Computed values

Compound & Symmetry & Case & Theory & Remark & Result & experimental value \\
\hline
Rh2PtTi2Al2 & R3m, #160 & 1/1 SL & PET-OMat-S (machine-learned potential) & - & formation energy -0.9 eV/atom & - \\
CoNiGa2 & P4/mmm, #123 & 4/4 SL & PBEsol & - & density of states within about 0.4 eV of the Fermi level 0.545 states/eV per atom & - \\
ordered Ta2.5Nb2.5Mn & Pmma, #51 & 2/2 SL & r2SCAN & - & density of states within about 0.4 eV of the Fermi level 0.954 states/eV per atom & - \\
FeCoGaGe & P4/nmm, #129 & 1/1 SL & LDA & doubtful: it includes the strain energy of another functional's geometry & formation energy -0.3 eV/atom & - \\
TiAl3-type VPd3 & - & - & r2SCAN & - & density of states within about 0.4 eV of the Fermi level 0.910 states/eV per atom; spin polarisation near the Fermi level 37.16 %; largest spin moment on one atom 1.408 μB & - \\
FeCoC & P2/m, #10 & 1/1 SL & PET-OMat-S (machine-learned potential) & - & formation energy 0.0 eV/atom & - \\
ZrCd6 & Fm-3m, #225 & - & PET-MAD-S 1.6 (machine-learned potential) & - & bulk modulus 51 GPa & - \\
ordered ZrTe0.5Se0.5 & P21/c, #14 & 2/2 SL & AM05 & doubtful: it includes the strain energy of another functional's geometry & formation energy -1.1 eV/atom & - \\
Ca3Zn & P4/mmm, #123 & - & SevenNet-l3i5 (machine-learned potential) & - & volume 33 Å³/atom & - \\
BaMg2Sb2 & I4/mmm, #139 & - & SG4 & - & onset of strong absorption (10 per μm) 1.388 eV; reflectance at 589 nm 44.87 %; refractive index at 589 nm 4.394; extinction coefficient at 589 nm 1.669; refractive index at 193 nm 0.627; extinction coefficient at 193 nm 1.959 & - \\
AlB2-type ZrB2 & - & - & LDA & - & bulk modulus 264 GPa & bulk modulus = 215 GPa (AlB2 type) \\
PbCdSTe & R3m, #160 & - & r2SCAN & - & density 6.057 g/cm³; mean distance to the nearest neighbour 2.712 Å; lattice constant a 4.860 Å; lattice constant c 19.27 Å; mean distance from Pb to its 4 nearest neighbours 2.870 Å & - \\